TaC in Fm-3m, added Ge atom, on a C site, having kicked out the C atom
functional: DFT-r2SCAN
Bader charge on Ge: -0.66 e
Ge magnetic moment: 0 Bohr magnetons
V_rel: 22.2 Å3
shortest Ge-C interatomic distance: 1.93 Å
shortest Ge-Ta interatomic distance: 2.46 Å

amorphous oxide with a metal composition of In:Ga:Zn = 5:1:6, O atom (neighbours Ga at 1.92 Å (which has 5 O), Zn at 2.02 Å (4 O), In at 2.20 Å (4 O), In at 2.21 Å (6 O); 3.21 Å from the defect) at an O vacancy holding one H (charge -1; as H on metal; the missing O was bonded to 2 In and 2 Zn; nearest metals Zn at 1.8 Å, In at 1.9 Å, In at 1.9 Å, Zn at 2.5 Å and Zn at 3.1 Å)
functional: HSE06 on r2SCAN geometries
remark: such values missed their lab check; a learned potential made the glass; the structure isn't a minimum in HSE06; metals trap two of the electrons, and in HSE06 such forms are almost never as stable as charge +1
¹⁷O quadrupole coupling constant (C_Q): -1.73 MHz
electric-field-gradient (EFG) asymmetry η: 0.13

isolated W adatom on W(110) with 0.25 ML of Cr substituted into the surface layer
functional: r2SCAN+rVV10
remark: this method missed its lab check on metal adatoms; the slab's magnetism may be an artefact; the added element's arrangement is assumed
adsorption energy relative to the free atom (negative = bound): -7.130 eV

H3PO4-mediated Si–O bond cleavage of Si(OH)3-OH in water, +1 explicit H2O, [etchant] = 1 M, associative route
functional: ωB97M-V/SMD//B3LYP-D4
remark: this method missed its lab check; the change with temperature is unreliable
free energy of activation ΔG_act (80 °C, max. rise from reactants or any prior minimum): 67.6 kJ mol⁻¹
log10 of the pseudo-first-order Eyring rate constant per bond in s⁻¹ at 80 °C and 1 mol/L etchant: 2.9
free energy of activation ΔG_act (160 °C, max. rise from reactants or any prior minimum): 84.1 kJ mol⁻¹
log10 of the pseudo-first-order Eyring rate constant per bond in s⁻¹ at 160 °C and 1 mol/L etchant: 2.8

amorphous oxide with a metal composition of In:Ga:Zn = 1:2:1, O atom (bonded to 2 Ga and 1 Zn at 1.83 to 2.01 Å), no defects, quench #8
functional: LAK on r2SCAN geometries
remark: such values missed their lab check; a learned potential made the glass
¹⁷O quadrupole coupling constant (C_Q): 5.22 MHz

Rh(111) (clean surface), ordered monolayer of the carboxylic acid C3H6O2 (R-COOH → RCOO* + ½ H2, R = ethyl), surface density 5.36 molecules per nm², 1 in each cell
functional: optB88-vdW on rev-vdW-DF2 geometries
remark: this kind of calculation missed its lab check; such changes were mostly too negative; noisy by about 0.05 eV
work function shift ΔΦ on coating: -1.65 eV

4H-SiC, Ru interstitial (Ru(i)), 4H polytype, charge -1, spin 1/2, about C1 symmetry, nucleus: Si with 3 C at 1.85 to 1.96 Å and 1 Ru at 2.16 Å, 2.16 Å from the atom with the most spin
functional: DFT-HSE06
remark: the isotropic part lacks core polarization
²⁹Si A-tensor principal component of least magnitude: -25.8 MHz
intermediate-magnitude principal value of the ²⁹Si hyperfine tensor: -29.0 MHz
²⁹Si HF tensor principal value A_ii (largest in magnitude): -42.3 MHz

decomposition of surface-bound CH3CH2OH to surface-bound CH3CHOH and H on Mo(110) with 3.6 coadsorbed PF3 per nm², supercell area of 1.12 nm²
functional: optB88-vdW//rev-vdW-DF2
remark: the same calculation in rev-vdW-DF2 missed its lab check on clean surfaces' barriers; any barrier to entering the layer is left out
E_TS relative to the gas-phase reactant: -0.53 eV

clean TiN(100), C atom (in C2H6N; bonded to 3 H and N; C-N 1.46 Å; one of 3 alike) of the adsorbed product of the step Hf(NMe2)3* → Hf(NMe2)2* + NMe2* (earlier: Hf(NMe2)4 dissociates at its bond to NMe2), adsorbate coverage of 0.86 per nm²
functional: RPBE ΔSCF on r2SCAN+rVV10 geometries
remark: its lab check passed, but had no case like this; the program warned about the relaxation's electronic state; the product may have lower forms
C 1s BE (vs. E_F, one-point calibration to experiment): 285.75 eV

monoclinic HfO2 in P21/c, H–W defect pair (H(i)–W(Hf)), total spin moment of 0 μB in the +3 charge state and 1 μB in the +2 charge state
functional: HISS
remark: the pair isn't bound at some charges; this method missed its lab check
transition level ε(3+/2+) measured from the VBM: 2.95 eV
transition level ε(3+/2+) measured down from the CBM: 3.63 eV

three-coordinated Si bonded to one Ge, one O and one Si near the interface of HfO2/SiO2 on Si0.5Ge0.5(001) biaxially strained to Si, 0.4 Å into the Si0.5Ge0.5 from interface 4, the lower (001) face of Si0.5Ge0.5 against SiO2, total charge 0, reaction: Si• + H2 → Si-H + H
functional: RPBE
remark: one path at one site in one model; the same calculation in HSE06 missed its lab check
reaction energy from isolated reactants to isolated products: 1.10 eV

sphalerite-type CdTe, H–vacancy defect pair (H(i)–V(Cd)), charge +1, Cs symmetry, atom: the defect's H, with 1 Te as neighbours
functional: DFT-r2SCAN
largest principal self-force constant with all other atoms frozen: 15.9 eV/Å²
middle eigenvalue of the on-site force-constant matrix with all other atoms held fixed: 0.53 eV/Å²
minimum principal value of the onsite force-constant tensor Φ_ii (all other atoms clamped): 0.52 eV/Å²
H − D isotopic difference in harmonic zero-point vibrational energy (ZPVE): 51 meV

AlN(0001) with H covering the rest of the surface, reaction B(C2H5)3(g) + NH2* → NH(B(C2H5)2)* + C2H6(g) (exchange with a surface group; the two bonds swap partners) at a surface Al atom, H on three top atoms in four, a neighbouring Al bears H, 1.00 nm² cell
functional: RPBE//r2SCAN+rVV10
remark: not checked against measurements; includes a rearrangement of the surface; the surface rearranged as it relaxed
reactant adsorption energy (negative if bound): 0.59 eV

amorphous Ni30Al45O25 (a-Ni30Al45O25), melt-quench model, fixed atomic positions
functional: r2SCAN + Kubo-Greenwood on PBEsol geometries
remark: this method missed its lab check on glasses; its elements have begun to separate, so it may depend on the cell's size; a learned potential made the glass
ρ_0: 264 μΩ·cm

amorphous gallium-zinc oxide (5:1 Ga:Zn), O atom (bonded to 3 Ga; 3.20 Å from the defect) at an O vacancy (charge 0; the missing O was bonded to 1 Ga and 2 Zn; nearest metals Ga at 1.5 Å, Zn at 1.6 Å, Zn at 2.5 Å, Ga at 3.2 Å and Ga at 3.5 Å)
functional: DFT-r2SCAN
remark: not checked against measurements; a learned potential made the glass; with the core hole its sign may differ
ΔE_B(O 1s, initial state) with respect to the pristine-film O average: -0.25 eV
initial-state ΔBE(O 1s) vs. the same atom without the defect: -0.32 eV

carbon-doped AlP (F-43m) with a dopant concentration of 7.6×10²⁰ atoms/cm³ (3.12% of the phosphorus replaced), regularly spaced neutral dopants, constrained to the pristine r2SCAN cell, no SO coupling
functional: DFT-r2SCAN
remark: not checked against measurements
Fermi level position below the valence band maximum of the undoped host at the same hole concentration with a jellium background: 0.129 eV

the aqueous cleavage of the Ge-Si bond of GeH(SiH3)(OH)-SiH3 (a cluster model of SiGe) by water (helped by H3PO4), 3 further explicit waters, etchant at 1 mol/L, direct path with no adduct
functional: LC-ωPBE-D3(BJ)/SMD//B3LYP-D4
remark: this method missed its lab check; the change with temperature is unreliable; ωB97M-V's barriers for Ge and SiGe are far above those from measured etch rates
log10 of the pseudo-first-order Eyring rate constant per bond in s⁻¹ at 80 °C and 1 mol/L etchant: -15.0
log10 of the pseudo-first-order Eyring rate constant per bond in s⁻¹ at 160 °C and 1 mol/L etchant: -11.7

gas-phase dissociative ionization e⁻ + NbCl5(NCMe) → NbCl5⁺ + MeCN + 2 e⁻, NCMe: acetonitrile
functional: ωB97M-V//ωB97X-D3(BJ)
remark: not checked against measurements
thermochemical threshold at 0 K: 10.94 eV

the aqueous cleavage of the Si-Sb bond of SiF3-SbH2 (a cluster model of antimony-doped silicon) by water, 3 further explicit waters, in pure water, associative path
functional: LC-ωPBE-D3(BJ)/SMD//B3LYP-D4
remark: this method missed its lab check
relative Gibbs energy of the pre-reactive complex (25 °C, separated reactants as zero): 28.3 kJ mol⁻¹
Gibbs free energy of the first transition state (Si-O bond formation and H transfer) relative to the separated reactants at 25 °C: 59.6 kJ mol⁻¹
relative free energy ΔG of the adduct IM1 at 25 °C (separated reactants taken as zero): 11.1 kJ mol⁻¹
free energy of the second transition state (Si–Sb bond breaking) relative to the isolated reactants at 25 °C: 58.4 kJ mol⁻¹
Gibbs free energy change at 25 °C from the separated reactants to the second intermediate, with the bond broken and a new group bonded to the central atom: 49.7 kJ mol⁻¹
ΔG(TS3, 3 H transfers) vs. separated reactants at 25 °C: 53.2 kJ mol⁻¹

Ti(N(CH3)2)2Cl2 adsorbed on Al-terminated γ-TiAl(110) precovered with 3.7 N(CH3)2 per nm², 1.37 nm² cell
functional: optB88-vdW//rev-vdW-DF2
remark: the same calculation in rev-vdW-DF2 missed its lab check on clean surfaces; it binds differently on the clean surface
ΔE_ads relative to the clean surface (positive = weaker adsorption): 1.57 eV

Ta4N5 in I4/m, Na on Ta's site, rich limits set by the pure elements or spontaneous vacancies, ignoring other compounds
functional: optB86b-vdW on r2SCAN geometries
remark: not checked against measurements
Na impurity formation energy in the Ta-rich limit, referenced to bulk Na: 2.01 eV
Na impurity formation energy in the N-rich limit, referenced to bulk Na: -0.55 eV

polar orthorhombic (Pca21) ZrO2 with Mg on 3.12% of the cation sites, compensating vacancies on 1.56% of the O sites and uncompensated vacancies on 3.12% of the O sites, stress-free, one quasi-random Zr31MgO61 cell, single domain, axis 1 the long one and 3 along the polarization as counted from fluorite
functional: DFT-HSE06
remark: not checked against measurements; functionals disagree widely
piezoelectric coefficient d33: -1.9 pm/V
substrate-clamped piezoelectric response d33,f along c: -2.83 pm/V

CCCHCHCO adsorbed on the Ir (100) facet
functional: r2SCAN+rVV10//rev-vdW-DF2
remark: the same calculation in rev-vdW-DF2 missed its lab check
formation energy referenced to gas-phase CH4, H2O and H2: 5.53 eV

amorphous oxide with a metal composition of In:Ga:Zn = 1:1:4, In atom (bonded to 6 O; 3.70 Å from the defect) at an O vacancy holding one H (charge +1; as H on metal; the missing O was bonded to 1 In and 3 Zn; nearest metals Zn at 1.8 Å, Zn at 1.8 Å, Zn at 2.0 Å, In at 2.4 Å and Ga at 3.6 Å)
functional: DFT-r2SCAN
remark: not checked against measurements; a learned potential made the glass; without the cell's charged background, about 0.2 eV higher per unit of positive charge; with the core hole its sign may differ
ΔE_B(In 1s, initial state) with respect to the pristine-film In average: 0.08 eV
initial-state ΔBE(In 1s) vs. the same atom without the defect: -0.06 eV